{"compound": "polar orthorhombic hafnia", "space_group": "Pca2_1", "system": "Ti on the Hf site complexed with Y on the Hf site (Ti_Hf–Y_Hf), charge 0, spin 1/2, about C1 symmetry, nucleus: Y with 7 O at 2.14 to 2.55 Å, part of the defect, 4.67 Å from the atom with the most spin", "method": "HSE06 hybrid DFT", "remark": "hardly checked against measurements for such a metal; a lower, rearranged state exists; the electron may be partly the host's own; the isotropic part lacks core polarization", "smallest-magnitude principal value of the ⁸⁹Y hyperfine tensor [MHz]": -0.50, "intermediate-magnitude principal value of the ⁸⁹Y hyperfine tensor [MHz]": -0.52, "largest-magnitude principal value of the ⁸⁹Y hyperfine tensor [MHz]": -3.64}
{"compound": "C-type yttria", "system": "Sb on the Y site (Sb_Y), charge -3, spin 1/2, on the Y site with 6 O at a mean 2.28 Å, about C2 symmetry, nucleus: Y with 6 O at 2.18 to 2.37 Å, 3.29 Å from the atom with the most spin, mean of 2 alike", "method": "HSE06 hybrid DFT", "remark": "this charge is never the stable one; the isotropic part lacks core polarization", "smallest-magnitude principal value of the ⁸⁹Y hyperfine tensor [MHz]": -4.90, "intermediate-magnitude principal value of the ⁸⁹Y hyperfine tensor [MHz]": -5.20, "largest-magnitude principal value of the ⁸⁹Y hyperfine tensor [MHz]": -7.21}